Within GGA-PBEsol, Ag2NiSi (I4/mmm, #139) is found to have a bulk modulus of 147 GPa.